Computed values

Vanadium-site Sb (Sb_V) in VTiO4 (Pca21) (1/8 substitution) was studied in DFT-r2SCAN, where its net spin moment of the cell equals 8 μB and its largest spin moment on one atom equals 1.359 μB.
Within DFT-r2SCAN, SnAuSc (10-10) (P63mc) (3.9-Å-thick slab) is found to have a mean distance to the nearest neighbour of 2.738 Å, a distance between the film's outermost nuclei of 2.858 Å and a shortest distance between two atoms of 2.674 Å.
A neutral vacancy on the Cu sublattice (VCu) (next to 4 Ag, 2 Al and 6 Cu) in AlCu5Ag6 (Amm2) (36 atoms/cell) was studied in BEEF-vdW, where its density of states within about 0.4 eV of the Fermi level equals 0.308 states/eV per atom.
Within DFT-HSE06, 4H-Ag (P63/mmc) is found to have a density of states within about 0.2 eV of the Fermi level of 0.239 states/eV per atom and a mean Fermi velocity of 15.85 10⁵ m/s.
Within HISS, MgSr2Sb2 (100) (Cmc21) (4.7-Å-thick slab) is found to have an electron affinity of 2.97 eV.
AuPd3 (100) (I4/mmm) (7.9-Å-thick slab) was studied in DFT-r2SCAN, where its surface energy equals 1.62 J/m².
Within HSEsol, the (101) surface of MnRh2Al3 (P4/mmm) (11.2 Å film) is found to have a calculated band gap of 0.00 eV.
A neutral O interstitial in Rb4MnBr6 (R-3c) (44-atom cell) was studied in DFT (LDA), where its calculated widest gap near the Fermi level equals 1.576 eV and its calculated gap between filled and empty levels equals 1.576 eV.
Within DFT-r2SCAN, a 2D sheet of CoS2O6F2 (P-3) (layer count 2) is found to have a mean electron mass of 6.89 electron masses.
Within DFT-HSE06, TiZr2HfO8 (Imm2) (remark: doubtful: it includes the strain energy of another functional's geometry) is found to have an energy of formation of -3.52 eV per atom.
ZnRh4Sc3 (R-3m) was studied in AM05 (remark: doubtful: it includes the strain energy of another functional's geometry), where its energy of formation equals -0.89 eV per atom.
Within DFT-r2SCAN, a neutral Fe vacancy (site 2 of 4) in MgTa3Fe8 (Cm) (36-atom cell, from the pure elements) is found to have a defect formation energy of 2.65 eV.
Sn-site Ca (CaSn) in berndtite (SnS2) (P-3m1) (1/9 substitution) was studied in DFT-r2SCAN (remark: doubtful: the cells may be in different spin or electronic states, so their differences needn't come from the stated change), where its calculated widest gap near the Fermi level equals 1.318 eV. Experimentally, undoped SnS2 (P-3m1) has a band gap of 2.28 eV (single crystal, 300 K, indirect, XPS and IPES).
Within DFT-HSE06, CaSb (P63/mmc) is found to have a calculated band gap of 0.00 eV.
InAg2Au6 (010) (C2/m) (8.3-Å-thick slab) was studied in DFT-r2SCAN (remark: doubtful), where its density of states within about 0.2 eV of the Fermi level equals 0.321 states/eV per atom.
OsRuPu2B8 (Amm2) was studied in PBEsol+SOC (remark: not the ground state), where its density of states within about 0.4 eV of the Fermi level equals 0.811 states/eV per atom, its largest spin moment on one atom equals 3.902 μB and its largest orbital moment on one atom, in size equals 2.050 μB.